Simulation summary

formula, symmetry, method, result
Cu3 In2 Pd4, "C2/m, monoclinic", r2SCAN, occupation n_4d per Pd atom 9.4; centre of gravity of the occupied Pd 4d states with respect to the Fermi energy -2.98 eV; occupation n_3d per Cu atom 9.8; centre of gravity of the occupied Cu 3d states with respect to the Fermi energy -2.56 eV; occupation n_5s per In atom 1.2; centre of gravity of the occupied In 5s states with respect to the Fermi energy -6.37 eV
Cr1 Sn2 Ti6, "P-62m, hexagonal", r2SCAN, occupation n_5p per Sn atom 3.2; centre of gravity of the occupied Sn 5p states with respect to the Fermi energy -2.99 eV
BaIrF6 (barium hexafluoroiridate(IV)), "R-3m, rhombohedral", r2SCAN, occupation n_5p per Ba atom 6.0; occupied Ba 5p band centre relative to the VBM -11.13 eV; occupation n_5d per Ir atom 6.4; occupied Ir 5d band centre relative to the VBM -3.27 eV; occupation n_2p per F atom 5.6; occupied F 2p band centre relative to the VBM -4.53 eV
Cu2 Fe1 O24 P6 V3, "P1, triclinic", r2SCAN+U, occupation n_3d per Cu atom 9.4; centre of gravity of the occupied Cu 3d states with respect to the Fermi energy -1.76 eV; occupation n_3d per Fe atom 5.6; centre of gravity of the occupied Fe 3d states with respect to the Fermi energy -7.23 eV; occupation n_3d per V atom 2.9; centre of gravity of the occupied V 3d states with respect to the Fermi energy -4.45 eV
Au2 Bi1 Sr2, "P4/mbm, tetragonal", r2SCAN+rVV10, occupation n_5d per Au atom 9.8; centre of gravity of the occupied Au 5d states with respect to the Fermi energy -4.54 eV; occupation n_6s per Bi atom 1.9; centre of gravity of the occupied Bi 6s states with respect to the Fermi energy -10.82 eV; occupation n_6p per Bi atom 4.1; centre of gravity of the occupied Bi 6p states with respect to the Fermi energy -2.13 eV
Zr2Pd5Pt5, C2/m, r2SCAN, occupation n_4d per Zr atom 2.8; centre of gravity of the occupied Zr 4d states with respect to the Fermi energy -3.36 eV; occupation n_4d per Pd atom 9.3; centre of gravity of the occupied Pd 4d states with respect to the Fermi energy -2.84 eV; occupation n_5d per Pt atom 9.0; centre of gravity of the occupied Pt 5d states with respect to the Fermi energy -3.20 eV
Au2 La6 N1 Pt1, "P21/c, monoclinic", r2SCAN, occupation n_5d per Au atom 9.5; centre of gravity of the occupied Au 5d states with respect to the Fermi energy -4.97 eV; occupation n_2p per N atom 3.9; centre of gravity of the occupied N 2p states with respect to the Fermi energy -3.07 eV
Cu3 Ni1, "P-6m2, hexagonal", r2SCAN, occupation n_3d per Ni atom 8.9; centre of gravity of the occupied Ni 3d states with respect to the Fermi energy -1.68 eV; occupation n_3d per Cu atom 9.8; centre of gravity of the occupied Cu 3d states with respect to the Fermi energy -3.04 eV
Ba1 Pt1 Si2 Sn1, "I4mm, tetragonal", r2SCAN, occupation n_5p per Ba atom 5.9; centre of gravity of the occupied Ba 5p states with respect to the Fermi energy -13.48 eV; occupation n_5d per Pt atom 9.0; centre of gravity of the occupied Pt 5d states with respect to the Fermi energy -3.99 eV; occupation n_5s per Sn atom 1.5; centre of gravity of the occupied Sn 5s states with respect to the Fermi energy -7.43 eV
Na1 O6 Rb1 Ta2, "P4/mmm, tetragonal", r2SCAN, occupation n_4p per Rb atom 5.9; occupied Rb 4p band centre relative to the VBM -8.30 eV; occupation n_5d per Ta atom 2.3; occupied Ta 5d band centre relative to the VBM -3.70 eV; occupation n_2p per O atom 5.0; occupied O 2p band centre relative to the VBM -2.29 eV
BaAs2Se4, Cc, r2SCAN+rVV10, occupation n_5p per Ba atom 6.0; occupied Ba 5p band centre relative to the VBM -13.03 eV; occupation n_4s per As atom 1.8; occupied As 4s band centre relative to the VBM -10.62 eV; occupation n_4p per As atom 2.9; occupation n_4p per Se atom 4.5
Pd9Al2Te, P4/mmm, r2SCAN, occupation n_5p per Te atom 3.8; centre of gravity of the occupied Te 5p states with respect to the Fermi energy -5.46 eV
ZrPtZn5, P4/mmm, r2SCAN, occupation n_4d per Zr atom 4.0; centre of gravity of the occupied Zr 4d states with respect to the Fermi energy -1.93 eV; occupation n_5d per Pt atom 9.3; centre of gravity of the occupied Pt 5d states with respect to the Fermi energy -3.62 eV; occupation n_3d per Zn atom 10; centre of gravity of the occupied Zn 3d states with respect to the Fermi energy -7.25 eV
Mg1 Na2 Sn1, "P63/mmc, hexagonal", r2SCAN, occupation n_5s per Sn atom 1.7; occupied Sn 5s band centre relative to the VBM -7.04 eV; occupation n_5p per Sn atom 4.3; occupied Sn 5p band centre relative to the VBM -1.50 eV
double perovskite Ba2YSbO6, "Fm-3m, cubic", r2SCAN, occupation n_5p per Ba atom 5.9; occupied Ba 5p band centre relative to the VBM -10.66 eV; occupation n_4d per Y atom 1.4; occupied Y 4d band centre relative to the VBM -2.43 eV; occupation n_5s per Sb atom 0.7; occupied Sb 5s band centre relative to the VBM -7.22 eV
Ti4ZnBi2, I4/mcm, r2SCAN, occupation n_3d per Ti atom 3.0; centre of gravity of the occupied Ti 3d states with respect to the Fermi energy -1.61 eV; occupation n_3d per Zn atom 9.9; centre of gravity of the occupied Zn 3d states with respect to the Fermi energy -7.37 eV; occupation n_6s per Bi atom 1.7; centre of gravity of the occupied Bi 6s states with respect to the Fermi energy -11.50 eV
Cl6 Cs5 Tl1, "C2/m, monoclinic", r2SCAN+rVV10, occupation n_5p per Cs atom 6.0; occupied Cs 5p band centre relative to the VBM -6.48 eV; occupation n_6s per Tl atom 1.9; occupied Tl 6s band centre relative to the VBM -2.88 eV; occupation n_6p per Tl atom 0.7; occupation n_3p per Cl atom 5.8
Al1 B2 W2, "P4/mbm, tetragonal", r2SCAN, occupation n_5d per W atom 5.1; centre of gravity of the occupied W 5d states with respect to the Fermi energy -3.22 eV; occupation n_3p per Al atom 1.9; centre of gravity of the occupied Al 3p states with respect to the Fermi energy -5.28 eV; occupation n_2p per B atom 2.6; centre of gravity of the occupied B 2p states with respect to the Fermi energy -4.91 eV
Tl2GaF5, Cmcm, r2SCAN, occupation n_6s per Tl atom 1.9; occupied Tl 6s band centre relative to the VBM -1.76 eV; occupation n_6p per Tl atom 0.4; occupied Tl 6p band centre relative to the VBM -2.75 eV; occupation n_4s per Ga atom 0.4; occupied Ga 4s band centre relative to the VBM -6.08 eV
Co1 Cu1 Hf6, "I4/mmm, tetragonal", r2SCAN, occupation n_5d per Hf atom 3.1; centre of gravity of the occupied Hf 5d states with respect to the Fermi energy -1.71 eV; occupation n_3d per Co atom 7.8; centre of gravity of the occupied Co 3d states with respect to the Fermi energy -2.36 eV; occupation n_3d per Cu atom 9.6; centre of gravity of the occupied Cu 3d states with respect to the Fermi energy -3.63 eV
Li2Zr2Ni2GaAl, P-4m2, r2SCAN, occupation n_4p per Ga atom 2.8; occupied Ga 4p band centre relative to the VBM -1.94 eV; occupation n_3p per Al atom 2.8; occupied Al 3p band centre relative to the VBM -1.86 eV
C24H10Cr2F4O10P2, "P-1, triclinic", r2SCAN+rVV10, occupation n_3d per Cr atom 5.5; occupied Cr 3d band centre relative to the VBM -1.61 eV; occupation n_1s per H atom 0.7; occupied H 1s band centre relative to the VBM -5.51 eV; occupation n_2p per C atom 2.5; occupied C 2p band centre relative to the VBM -4.99 eV
Au2 Ba1 Mg4, "P42/mnm, tetragonal", r2SCAN, occupation n_5p per Ba atom 6.0; centre of gravity of the occupied Ba 5p states with respect to the Fermi energy -13.89 eV; occupation n_5d per Au atom 9.8; centre of gravity of the occupied Au 5d states with respect to the Fermi energy -4.92 eV
Au5 Ga4, "I4/m, tetragonal", r2SCAN, occupation n_5d per Au atom 9.6; centre of gravity of the occupied Au 5d states with respect to the Fermi energy -5.04 eV; occupation n_4s per Ga atom 1.5; centre of gravity of the occupied Ga 4s states with respect to the Fermi energy -6.06 eV; occupation n_4p per Ga atom 2.0; centre of gravity of the occupied Ga 4p states with respect to the Fermi energy -3.62 eV